DFT results

## AuBaPtSb2 (P21/m, #11)
r2SCAN+rVV10 results
n(Sb 5s) per atom summed over filled states: 1.8
barycentre of the filled part of the Sb 5s band referenced to the Fermi energy: -9.64 eV
n(Sb 5p) per atom summed over filled states: 3.7
barycentre of the filled part of the Sb 5p band referenced to the Fermi energy: -3.53 eV

## GeMg2Zn3 (R-3m, #166)
r²SCAN results
n(Zn 3d) per atom summed over filled states: 10
barycentre of the filled part of the Zn 3d band referenced to the Fermi energy: -7.96 eV
n(Ge 4s) per atom summed over filled states: 1.8
barycentre of the filled part of the Ge 4s band referenced to the Fermi energy: -8.78 eV
n(Ge 4p) per atom summed over filled states: 4.0
barycentre of the filled part of the Ge 4p band referenced to the Fermi energy: -3.67 eV

## C14H13ClHgN4O3 (Cc, #9)
r2SCAN+rVV10 results
n(N 2p) per atom summed over filled states: 2.8
mean energy of the filled nitrogen 2p states measured from the valence band edge: -5.93 eV
n(H 1s) per atom summed over filled states: 0.7
mean energy of the filled hydrogen 1s states measured from the valence band edge: -6.02 eV
n(Cl 3p) per atom summed over filled states: 5.5
mean energy of the filled chlorine 3p states measured from the valence band edge: -2.93 eV

## Co2La3Ni4 (C2/m, #12)
r²SCAN results
n(La 5d) per atom summed over filled states: 2.3
barycentre of the filled part of the La 5d band referenced to the Fermi energy: -2.33 eV
n(La 4f) per atom summed over filled states: 0.2
barycentre of the filled part of the La 4f band referenced to the Fermi energy: -1.69 eV
n(Co 3d) per atom summed over filled states: 7.8
barycentre of the filled part of the Co 3d band referenced to the Fermi energy: -2.22 eV

## InIrZr (Pnma, #62)
r²SCAN results
n(Zr 4d) per atom summed over filled states: 2.9
barycentre of the filled part of the Zr 4d band referenced to the Fermi energy: -2.60 eV
n(Ir 5d) per atom summed over filled states: 8.0
barycentre of the filled part of the Ir 5d band referenced to the Fermi energy: -3.02 eV
n(In 5s) per atom summed over filled states: 1.1
barycentre of the filled part of the In 5s band referenced to the Fermi energy: -6.56 eV

## AtCsO8P2 (C2/m, #12)
r²SCAN results
n(O 2p) per atom summed over filled states: 5.0
mean energy of the filled oxygen 2p states measured from the valence band edge: -2.81 eV

## Bi3LaO16V4 (C222, #21)
r²SCAN results
n(La 5d) per atom summed over filled states: 1.1
mean energy of the filled lanthanum 5d states measured from the valence band edge: -2.78 eV
n(La 4f) per atom summed over filled states: 0.2
mean energy of the filled lanthanum 4f states measured from the valence band edge: -1.88 eV
n(Bi 6s) per atom summed over filled states: 1.8
mean energy of the filled bismuth 6s states measured from the valence band edge: -7.59 eV

## TiPdZn (P4/nmm)
r²SCAN results
n(Ti 3d) per atom summed over filled states: 2.9
barycentre of the filled part of the Ti 3d band referenced to the Fermi energy: -1.42 eV
n(Pd 4d) per atom summed over filled states: 9.4
barycentre of the filled part of the Pd 4d band referenced to the Fermi energy: -3.73 eV
n(Zn 3d) per atom summed over filled states: 10
barycentre of the filled part of the Zn 3d band referenced to the Fermi energy: -7.73 eV

## MgRh4Y3 (R-3m, #166)
r²SCAN results
n(Y 4d) per atom summed over filled states: 2.1
barycentre of the filled part of the Y 4d band referenced to the Fermi energy: -2.57 eV
n(Rh 4d) per atom summed over filled states: 8.5
barycentre of the filled part of the Rh 4d band referenced to the Fermi energy: -2.33 eV

## Ag2Au2Ba7 (Imm2, #44)
r²SCAN results
n(Ba 5p) per atom summed over filled states: 6.0
barycentre of the filled part of the Ba 5p band referenced to the Fermi energy: -14.48 eV
n(Ag 4d) per atom summed over filled states: 9.9
barycentre of the filled part of the Ag 4d band referenced to the Fermi energy: -4.90 eV
n(Au 5d) per atom summed over filled states: 9.9
barycentre of the filled part of the Au 5d band referenced to the Fermi energy: -4.50 eV

## C6H7ClN2O2 (P-1, #2)
r2SCAN+rVV10 results
n(C 2p) per atom summed over filled states: 2.8
mean energy of the filled carbon 2p states measured from the valence band edge: -4.32 eV
n(H 1s) per atom summed over filled states: 0.6
mean energy of the filled hydrogen 1s states measured from the valence band edge: -5.88 eV
n(O 2p) per atom summed over filled states: 4.4
mean energy of the filled oxygen 2p states measured from the valence band edge: -2.99 eV

## Br6MnRbTl2 (P1, #1)
r2SCAN+U+rVV10 results
n(Rb 4p) per atom summed over filled states: 6.0
mean energy of the filled rubidium 4p states measured from the valence band edge: -9.95 eV
n(Tl 6s) per atom summed over filled states: 1.9
mean energy of the filled thallium 6s states measured from the valence band edge: -3.51 eV
n(Tl 6p) per atom summed over filled states: 0.9
n(Mn 3d) per atom summed over filled states: 5.1

## O16Rh3Sr8Ti (I-42m, #121)
r²SCAN results
n(Rh 4d) per atom summed over filled states: 6.9
barycentre of the filled part of the Rh 4d band referenced to the Fermi energy: -3.60 eV
n(Ti 3d) per atom summed over filled states: 2.0
barycentre of the filled part of the Ti 3d band referenced to the Fermi energy: -4.10 eV
n(O 2p) per atom summed over filled states: 5.1
barycentre of the filled part of the O 2p band referenced to the Fermi energy: -3.00 eV

## In2LaPt9 (R-3m, #166)
r²SCAN results
n(In 5s) per atom summed over filled states: 1.3
barycentre of the filled part of the In 5s band referenced to the Fermi energy: -4.82 eV
n(In 5p) per atom summed over filled states: 1.8
barycentre of the filled part of the In 5p band referenced to the Fermi energy: -4.36 eV

## PoS3Sr (Pna21, #33)
r2SCAN+rVV10 results
n(Po 6p) per atom summed over filled states: 2.9
n(S 3p) per atom summed over filled states: 4.9
mean energy of the filled sulfur 3p states measured from the valence band edge: -2.02 eV

## Na2CaRuO4 (Imma)
r²SCAN results
n(Ru 4d) per atom summed over filled states: 6.0
mean energy of the filled ruthenium 4d states measured from the valence band edge: -3.39 eV
n(O 2p) per atom summed over filled states: 5.1
mean energy of the filled oxygen 2p states measured from the valence band edge: -3.55 eV